Calculated properties

[HSE06+D3(BJ)] O vacancy near the interface of amorphous Al2O3 on monolayer MoS2, interface 2, depth 2.6 Å into a-Al2O3, 3 aluminum neighbors (remark: one site in one model; this method missed its lab check): transition level above valence band of monolayer MoS2 (+1/0) = 2.05 eV, transition level below conduction band of monolayer MoS2 (+1/0) = 0.07 eV, transition level above valence band of amorphous Al2O3 (+1/0) = 3.06 eV, transition level below conduction band of amorphous Al2O3 (+1/0) = 2.37 eV
[optB88-vdW//rev-vdW-DF2] HCO adsorbed on the (111) surface of rhodium precovered with 1.3 hfac per nm², 1.57 nm² cell, hfac: hexafluoroacetylacetonate (remark: the same calculation in rev-vdW-DF2 missed its lab check on clean surfaces): formation energy (against CH4(g), H2O(g) and H2(g)) = 1.12 eV
[DD-PBE0 on HSE06 geometries] 4H-CSi, substitutional sulfur on the carbon site, polytype: 4H, defect charge: +1, total spin: 1/2, C site: hexagonal, approx. defect point group: Cs: net spin on all the C atoms = 0.27 electrons, net spin on all the S atoms = 0.02 electrons, net spin on all the Si atoms = 0.71 electrons
[r²SCAN on HSE06 geometries] wurtzite AlN (P63mc), vanadium (V, which isn't a vacancy) on Al's site, charge -1, spin 3/2, about C1 symmetry, nucleus: Al with 4 N at 1.83 to 1.91 Å, 3.11 Å from the atom with the most spin (remark: the isotropic part lacks core polarization): isotropic ²⁷Al hyperfine coupling a = 6.22 MHz, axial ²⁷Al hyperfine coupling b (A∥ = a + 2b) = -0.56 MHz
[HSE06] normal spinel Al2MgO4, substitutional antimony on the magnesium site: zero phonon line (electron capture at charge +2) = 4.42 eV, relaxation energy (electron capture at charge +2) = 1.31 eV, mean phonon energy (electron capture at charge +2) = 90 meV, lower bound on the Huang Rhys factor (electron capture at charge +2) = 14.6, classical barrier to nonradiative capture (electron capture at charge +2) = 1.84 eV, emission peak if radiative (electron capture at charge +2) = 3.11 eV
[HSE06] interstitial H near the HfO2/Ge(001) interface, 1.2 Å into the Ge from interface 2, the lower (001) face of Ge against HfO2, bonded to 1 O at charge +1, bonded to 1 O at charge -1 (remark: one site in one model; includes a wider rearrangement of the stack; the H stays a proton, with its electrons on the stack's own atoms; its depth differs with its charge; this method missed its lab check): effective correlation energy U (charge 0) = -0.69 eV
[r2SCAN] amorphous Ga-Zn mixed oxide with a molar Ga-to-Zn ratio of 1:1, O atom (bonded to 2 Ga and 1 Zn; to 2 Ga and 2 Zn without the defect; 3.43 Å from the defect) at an O vacancy holding two H (charge 0; as two H on metals; the missing O was bonded to 2 Ga and 1 Zn; nearest metals Ga at 1.7 Å, Ga at 2.0 Å, Zn at 2.4 Å, Zn at 3.0 Å and Zn at 3.3 Å) (remark: not checked against measurements; a learned potential made the glass; with the core hole its sign may differ): initial-state O 1s binding-energy shift (relative to its element's mean in the defect-free film) = -0.28 eV, initial-state O 1s binding-energy shift (relative to the same atom without the defect) = -0.77 eV
[transition-state theory with Eckart tunneling on CCSD(T)//ωB97X-D3(BJ)] vapor-phase ligand metathesis of TaH2Br3 with AlH3 giving TaH3Br2 and AlH2Br (remark: not checked against measurements; in ωB97M-V at 300 °C it's limited by collisions, so only an upper bound; overstated, as the saddle lies below the reactants; the pair may be trapped as a complex; its basis overbinds saddles with such heavy atoms, so the barrier is probably too low): log10 of the rate constant in cm³ molecule⁻¹ s⁻¹ (100 °C, high-pressure limit) = -9.4, log10 of the rate constant in cm³ molecule⁻¹ s⁻¹ (200 °C, high-pressure limit) = -9.3, log10 of the rate constant in cm³ molecule⁻¹ s⁻¹ (300 °C, high-pressure limit) = -9.3, log10 of the rate constant in cm³ molecule⁻¹ s⁻¹ (400 °C, high-pressure limit) = -9.3
[r²SCAN+rVV10] WO3 (amorphous), reaction W-O + H2O → W-OH + H-O of one molecule with one W-O bond, at a single W–O bond (length 1.84 Å) picked for a low-lying product, the W attacked having 4 O bonded and the O leaving having 2 W, angled 122° to the bond, TS (remark: a learned potential made the glass; other bonds change too; its cells are open ones, with large voids): Bader charge of the attacked W = 2.94 e, Bader charge of the leaving O = -1.18 e, Bader charge of the molecule's O = -1.20 e, Bader charge of the transferred H = 0.66 e
[r²SCAN-D4//ωB97X-D3(BJ)] RC for the gas-phase protolysis AlH(CH3)2 + CH3CH(CH3)OH → AlH(CH3CH(CH3)O)(CH3) + CH4, in the singlet electronic state (remark: not checked against measurements): enthalpy at 298 K relative to the separated reactants = -91.5 kJ/mol
[HSE06 on r²SCAN geometries] pristine Ge(100) in the p(2×2) buckled-dimer reconstruction after an uptake of 0.8 HBr nm⁻², recoil ejection of GeBr from the surface, outward momentum normal to the surface imparted to the entire GeBr moiety, attached via 3 Ge–Ge bonds with its Ge lying 2.23 Å beneath the topmost atom, 1.28 nm² simulation cell, 0 K (remark: the same calculation in r2SCAN missed its lab check on differences between elements' cohesive energies): frozen-atom removal energy (to take neutral GeBr far away with every atom frozen) = 5.13 eV
[PBE0-D3(BJ) on r²SCAN+rVV10 geometries] amorphous HfSiO4, reaction Si-O + HCl → Si-Cl + H-O of one molecule with one Si-O bond, at one 1.6 Å bond picked for a low product, with the attacked Si bonded to 4 O, and the leaving O to 2 Si at an angle of 130° to the bond (remark: a learned potential made the glass): computed gap of the cell at Γ (before the molecule comes) = 6.72 eV
[r²SCAN+rVV10//rev-vdW-DF2] reaction cyclo[CH(SiI2)CHCHCHCH]* → cyclo[CH(SiI)CHCHCHCH]* + I* on Si-terminated HfSi(210) (axes b < c < a) (remark: not checked against measurements): reaction energy (each species adsorbed separately) = -0.30 eV
[harmonic transition-state theory on RPBE//rev-vdW-DF2] elementary step SiHCl3* → SiHCl2* + Cl* on tetragonal WSi2(112) (Si termination) with CO pre-adsorbed at 9.6 per nm², slab area 1.24 × 10⁻¹⁴ cm² per cell (remark: the layer has a lower arrangement that the search missed; the surface itself rearranges; counts from the reactant's rearranged layer; the top may be too high, as its layer is in a higher form than the reactant's; the search may have missed a lower arrangement of the layer; may include a further rebuilding of the surface; the layer is metastable): log10 of the reaction probability per collision from the gas (300 °C, if the layer doesn't block it) = -25.5
[LAK on r²SCAN geometries] amorphous In-Ga mixed oxide with a molar In-to-Ga ratio of 1:2, O atom (neighbours Ga at 1.86 Å (which has 3 O), Ga at 1.86 Å (5 O), In at 2.17 Å (5 O); 2.96 Å from the defect) at an O vacancy with one H 2.5 Å away (charge 0; as H on metal; the missing O was bonded to 1 In and 3 Ga; the metals nearest to the vacant site are Ga at 1.8 Å, Ga at 2.0 Å, Ga at 2.3 Å, In at 2.6 Å and Ga at 3.2 Å) (remark: a learned potential made the glass; this form is never the stable one in HSE06): net s spin on the atom (in its PAW sphere) = 0.005 electrons, net p spin on the atom (in its PAW sphere) = 0.036 electrons
[LAK on r²SCAN geometries] amorphous In-Ga-Zn oxide (In:Ga:Zn = 3:2:1), O atom (bonded to 2 Ga and 1 Zn at 1.82 to 1.98 Å), defect-free, quenched sample 6 (remark: such values missed their lab check; a learned potential made the glass): quadrupole coupling C_Q of ¹⁷O = 4.64 MHz